Crystal & Symmetry & Case & Method & Median free path (heat carriers) [nm] & Median speed (heat carriers) [km/s] & Median lifetime (heat carriers) [ps] \\
\hline
AuAsSe & Pca2$_1$, orthorhombic & temp. 300 K & r2SCAN+rVV10 & 68 & 1.8 & 36 \\
Ga$_2$AlTe$_3$ & C2/m, monoclinic & temp. 300 K & r2SCAN+rVV10 & 60 & 1.5 & 35 \\
CoMn$_2$SiO$_4$ & Cm, monoclinic & temp. 600 K & r2SCAN+U & 7.2 & 2.8 & 2.3 \\
Ba2Cu(AsO4)2 & C2/m & at 300 K & r2SCAN meta-GGA & 15 & 2.2 & 6.1 \\
SrNiP$_2$O$_7$ & P2$_1$/c, monoclinic & temp. 600 K & r2SCAN+U & 13 & 2.9 & 3.3 \\
hexagonal diamond Si & P63/mmc & at 600 K & r2SCAN meta-GGA & 110 & 4.7 & 21 \\
YAsS$_3$ & Ama2, orthorhombic & temp. 300 K & r2SCAN+rVV10 & 10 & 1.9 & 5.6 \\
Nd$_2$TeS$_2$ & P$\bar{3}$m1, trigonal & temp. 300 K & r2SCAN+rVV10 & 27 & 2.0 & 13 \\